DFT results

- RhNiMo2 (Pmmn, No. 59): r2SCAN meta-GGA average interband ε₂ between 800 and 2500 nm 59
- CuSrS2 (P4/nmm, No. 129): r2SCAN meta-GGA average interband ε₂ between 800 and 2500 nm 1.5
- Pt5Pd2Sc (I4/mmm, No. 139): r2SCAN meta-GGA average interband ε₂ between 800 and 2500 nm 61
- CuPd3Sb8 (R-3, No. 148): r2SCAN meta-GGA average interband ε₂ between 800 and 2500 nm 45
- Bi4Pd2Ba3 (C2/m, No. 12): r2SCAN+rVV10 average interband ε₂ between 800 and 2500 nm 21
- Sn2Al3CoSc3 (P-62m, No. 189): r2SCAN meta-GGA average interband ε₂ between 800 and 2500 nm 17
- Ni2CaSb (R-3m, No. 166): r2SCAN meta-GGA average interband ε₂ between 800 and 2500 nm 16
- RhRu3La2Si4 (P-4m2, No. 115): r2SCAN meta-GGA average interband ε₂ between 800 and 2500 nm 22
- YIr3B4 (P63/m): r2SCAN meta-GGA average interband ε₂ between 800 and 2500 nm 15
- Au2Pd9Zr (P4/mmm, No. 123): r2SCAN meta-GGA average interband ε₂ between 800 and 2500 nm 51
- Au4AgBa2Si3 (P-4m2, No. 115): r2SCAN meta-GGA average interband ε₂ between 800 and 2500 nm 26
- Ca3Ag2Au (P4/mmm): r2SCAN meta-GGA average interband ε₂ between 800 and 2500 nm 4.6
- Au3Sr2Ba2 (I213, No. 199): r2SCAN meta-GGA average interband ε₂ between 800 and 2500 nm 34
- Rh6SrSe8 (R-3, No. 148): r2SCAN meta-GGA average interband ε₂ between 800 and 2500 nm 22
- HfTi2Se (Cmcm): r2SCAN meta-GGA average interband ε₂ between 800 and 2500 nm 40
- Sc8CP3S3 (R-3m, No. 166): r2SCAN meta-GGA average interband ε₂ between 800 and 2500 nm 10
- ZnVY2N (P4/mmm, No. 123): r2SCAN meta-GGA average interband ε₂ between 800 and 2500 nm 21
- Zn11AgZr (C2/m, No. 12): r2SCAN meta-GGA average interband ε₂ between 800 and 2500 nm 43
- Nb3AsS3 (P63/m, No. 176): r2SCAN meta-GGA average interband ε₂ between 800 and 2500 nm 18
- In4Rh2Zr5 (Pbam, No. 55): r2SCAN meta-GGA average interband ε₂ between 800 and 2500 nm 40
- Ta2SiH (I4/mcm, No. 140): r2SCAN meta-GGA average interband ε₂ between 800 and 2500 nm 27
- AlAg6 (C2/m, No. 12): r2SCAN meta-GGA average interband ε₂ between 800 and 2500 nm 25
- Ga4In2La3 (C2/m, No. 12): r2SCAN meta-GGA average interband ε₂ between 800 and 2500 nm 20
- NiFe3B2 (Fmm2, No. 42): r2SCAN meta-GGA average interband ε₂ between 800 and 2500 nm 42
- GaIrRhV (I-4m2, No. 119): r2SCAN meta-GGA average interband ε₂ between 800 and 2500 nm 26
- Cu6Pt5Pd (P2/m, No. 10): r2SCAN meta-GGA average interband ε₂ between 800 and 2500 nm 35
- BiRhBaSb (Cmcm, No. 63): r2SCAN+rVV10 average interband ε₂ between 800 and 2500 nm 25
- Ba2Mg4InSn3 (P-4m2): r2SCAN meta-GGA average interband ε₂ between 800 and 2500 nm 12
- RhCuSn4 (I41/amd): r2SCAN meta-GGA average interband ε₂ between 800 and 2500 nm 39
- In2Mg3Li3 (R3m, No. 160): r2SCAN meta-GGA average interband ε₂ between 800 and 2500 nm 10
- Y2Ag2Sn3 (Cmcm): r2SCAN meta-GGA average interband ε₂ between 800 and 2500 nm 27
- Rh2SbAs (Pmc21): r2SCAN meta-GGA average interband ε₂ between 800 and 2500 nm 29